Computed values

inward migration of atomic oxygen at the (111) surface of palladium, the most weakly bound atom of an adsorbed layer of 5.0 O atoms/nm² (3 per cell), with the others left on the surface, from its most stable site up to 2.15 Å deep to that 2.15 to 4.3 Å deep by BEEF-vdW on rescaled rev-vdW-DF2 geometries (remark: not checked against measurements) => energy barrier for the entire pathway, neglecting zero-point vibrational energy 1.55 eV
Si–Si acid hydrolysis of SiHF$_2$-SiH$_3$ (silicon cluster model, aqueous, with H$_3$O⁺), 3 further explicit waters, etchant at 1 mol/L, associative path by ωB97M-V/SMD//B3LYP-D4 (remark: this method missed its lab check; the change with temperature is unreliable; probably too high, as the hydronium must stay beside the bond) => Gibbs free energy barrier at 80 °C (largest rise from the reactants or any preceding minimum) 162.3 kJ/mol, log10 of the pseudo-first-order Eyring rate constant per bond in s⁻¹ at 80 °C and 1 mol/L etchant -11.1, Gibbs free energy barrier at 160 °C (largest rise from the reactants or any preceding minimum) 179.0 kJ/mol, log10 of the pseudo-first-order Eyring rate constant per bond in s⁻¹ at 160 °C and 1 mol/L etchant -8.6